Calculated properties

* BiPb [Fm-3m, cubic], (001) slab, 9.6 Å slab: GGA-PBEsol mean distance to the nearest neighbour 3.154 Å, distance between the film's outermost nuclei 6.509 Å, shortest distance between two atoms 3.100 Å
* Ag2AlGaTe4 [I-4]: DFT-LDA (remark: doubtful: it includes the strain energy of another functional's geometry) energy of mixing from AgGaTe2 and AgAlTe2 in the I-42d structure 0.981 meV/atom
* GeSiO2S2 [C2, monoclinic], neutral antisite Si on the Ge sublattice (next to 4 O), calculated in a cell of 24 atoms: PBE0@PBE theoretical widest gap near the Fermi level 4.269 eV, theoretical gap between filled and empty levels 4.269 eV
* alpha-tungsten diphosphide, (100) slab, 14.8 Å slab: vdW-DF2 density of states within about 0.2 eV of the Fermi level 0.416 states/eV per atom
* GaCdY3S7 [P63, hexagonal]: PET-MAD-S 1.6 (machine-learned potential) bulk modulus 57 GPa
* GeBiSbTe4, neutral Sb vacancy in a sheet, calculated in a cell of 28 atoms: RPBE (remark: doubtful) work function 4.95 eV
* BiIn2 [P-6m2, hexagonal], (11-20) slab, 13.6 Å slab: DFT-LDA work function 4.11 eV
* cuprite dicopper oxide, (111) slab, 4.9 Å slab: PBE+U theoretical band gap 0.99 eV; vs experimental value: bulk Cu2O (Pn-3m): band gap 2.17 eV (300 K, direct)
* Sn2S3Se [C2/m], sheet, 1 layer: PET-MAD-S 1.6+D3(BJ) (machine-learned potential) cleavage energy 0.29 J/m2
* Al5Ag [C2/m, monoclinic], Cd at the Ag position, sublattice concentration 1/6: r2SCAN meta-GGA density of states within about 0.4 eV of the Fermi level 0.348 states/eV per atom
* BiSb3SeTe5 [Cm], sheet, 2 layers: PBE+D3(BJ) electron affinity 4.40 eV
* pyrite-type copper disulphide, Cl at the S position, sublattice concentration 1/16: MS2 (remark: doubtful: it includes the strain energy of another functional's geometry) substitution energy 0.57 eV
* Al2LiNi2Fe [Pm, monoclinic]: MACE-MPA-0 (machine-learned potential) volume 11.9 Å³/atom
* CuZrSiAs [P4/nmm, tetragonal], (100) slab, 3.6 Å slab: GGA-PBEsol surface energy 1.66 J/m2
* Ta3ZrNb2Sn2 [Pmm2]: GGA-PBEsol volume 18.7 Å³/atom
* AlBN2 [Cm, monoclinic], (010) slab, 6.7 Å slab: r2SCAN meta-GGA electron affinity 2.68 eV
* IrRuV2O8 [P2/m, monoclinic]: DFT-LDA net moment 0.02 μB/atom
* zircon-type ZrSiO4: B3LYP theoretical band gap 6.88 eV; vs experimental value: band gap 6.5 eV (body-centred tetragonal, approximate experimental value)
* NaTlF2 [R-3m, rhombohedral], (11-20) slab, 5.2 Å slab: GGA-PBEsol surface energy 0.38 J/m2
* Sn3ZrC4 [P-43m, cubic]: GGA-PBEsol volume 16.0 Å³/atom
* Li4SrSe2I2 [P4/mmm], Te substituting for I (4-fold site), 1 in 8: GGA-PBEsol net spin moment of the cell 1 μB, largest spin moment on one atom 0.254 μB
* ScYSi2O7 [C2, monoclinic]: r2SCAN meta-GGA lattice constant a 6.720 Å, lattice constant b 8.694 Å, lattice constant c 4.690 Å
* niobium disulphide [P63mc, hexagonal], sheet, 2-layer-thick film: LDA (VWN) density of states within about 0.2 eV of the Fermi level 0.587 states/eV per atom
* HfO2 [P42/nmc]: GGA-PBE (remark: doubtful: it includes the strain energy of another functional's geometry) energy of formation -3.48 eV/atom; vs experimental value: HfO2 (phase not stated): formation enthalpy -1094 kJ/mol
* AlGa2As2Sb [Cm, monoclinic], (010) slab, 8.4 Å slab: HSE06@PBE ionization energy 5.26 eV
* ZnCdNF [P3m1, trigonal]: SevenNet-0 (machine-learned potential) lowest optical phonon at the zone centre (negative if imaginary) 52.95 cm⁻¹
* Zn2MgO3 [Imm2, orthorhombic], (010) slab, 19.4 Å slab: MACE-MPA-0 (machine-learned potential) surface energy 0.94 J/m2
* zirconium oxide [P42/nmc, tetragonal], (100) slab, 3.6 Å slab: GGA-PBEsol ionization energy 6.28 eV
* Al6YLa [P-6m2, hexagonal]: GGA-PBEsol lattice constant a 6.429 Å, lattice constant c 4.566 Å, density 3.960 g/cm³, mean distance to the nearest neighbour 2.847 Å, shortest distance between two atoms 2.732 Å
* Cr5W2 [C2/m, monoclinic], (110) slab, 4.0 Å slab: GGA-PBEsol (remark: doubtful) mean distance to the nearest neighbour 2.233 Å, distance between the film's outermost nuclei 2.521 Å, shortest distance between two atoms 2.114 Å
* hexagonal tungsten mononitride [P-6m2, hexagonal], (11-20) slab, 8.6 Å slab: SCAN work function 4.59 eV; vs experimental value: WN (phase not stated): work function 5 eV (capacitor top electrode material)
* AlGa3N4 [P3m1, trigonal], (11-20) slab, 7.9 Å slab: GGA-PBEsol ionization energy 5.80 eV